Computed values

| crystal | symmetry | case | method | result |
|---|---|---|---|---|
| NiPdPtFe | Pmmm | biaxially strained by -1.5% in the (010) plane | EAM (force field) | elastic strain energy 3.438 meV atom⁻¹; mean in-plane stress σ∥ (positive = tensile) -2.931 GPa |
| ZrSn3S8 | R-3m | +3% biaxial strain in the (0001) plane | PET-OMAD-S+D3(BJ) (machine-learned potential) | elastic strain energy 12.15 meV atom⁻¹; mean in-plane stress σ∥ (positive = tensile) 2.885 GPa |
| La4O4SSe | P2/m | biaxially strained by +3.6% in the (001) plane | SevenNet-0 (machine-learned potential) | elastic strain energy 22.03 meV atom⁻¹; mean in-plane stress σ∥ (positive = tensile) 4.605 GPa |
| β-Sn3N4 | P63/m | -1% uniaxial strain along [0001] | DFT (PBE) | elastic strain energy 1.164 meV atom⁻¹; applied uniaxial stress (σ > 0 for tension) -2.164 GPa |
| Pb2SSe | - | sheet, -1.5% biaxial strain in its plane | DFT (PBEsol) | elastic strain energy 5.753 meV atom⁻¹; average in-plane stress (tensile positive) -1.397 N/m |
| GaIn7As8 | Pm | biaxially strained by -0.75% in the (001) plane | DFT (PBE) | elastic strain energy 1.076 meV atom⁻¹; mean in-plane stress σ∥ (positive = tensile) -0.812 GPa |
| Ga2In2SSe3 | P3m1 | biaxially strained by +2.4% in the (0001) plane | vdW-DF | elastic strain energy 7.201 meV atom⁻¹; mean in-plane stress σ∥ (positive = tensile) 1.534 GPa |
| CuSnO2 | - | freestanding sheet, uniaxially strained by +1.6% along a shortest lattice vector | DFT (PBEsol) | elastic strain energy 1.448 meV atom⁻¹; uniaxial membrane stress (negative in compression) 0.939 N/m |
| WSiC2 | P3m1 | +3% shear deformation between [11-20] and [1-100] | SevenNet-l3i5 (machine-learned potential) | elastic strain energy 2.295 meV atom⁻¹; shearing stress (τ) 2.114 GPa |
| Mg4Se3S | Pm-3m | +1.2% shear strain between [001] and [110] | DFT (PBE) | elastic strain energy 0.409 meV atom⁻¹; shearing stress (τ) 0.540 GPa |
| ZnHgTe2 | P-4m2 | (110) biaxial strain, ε∥ = +3%, ε⊥ = 0 | Stillinger-Weber (force field) | elastic strain energy 17.30 meV atom⁻¹; mean in-plane stress σ∥ (positive = tensile) 2.876 GPa |
| GaIn5P6 | P-4m2 | +2% axial strain in the [001] direction | PET-OMat-S+D3(BJ) (machine-learned potential) | elastic strain energy 1.826 meV atom⁻¹; applied uniaxial stress (σ > 0 for tension) 1.232 GPa |